DFT results

1. goosecreekite (CaAl$_2$Si$_6$O$_{16}$·5H$_2$O): r²SCAN+SOC valence spin splitting 0.00 meV, conduction spin splitting 0.00 meV
2. C$_9$H$_8$MgN$_2$O$_6$ [Cc]: r²SCAN+rVV10 mean Bader charge (N) -1.35 e, mean Bader charge (H) 0.43 e, mean Bader charge (Mg) 1.78 e, mean Bader charge (C) 0.60 e, mean Bader charge (O) -1.31 e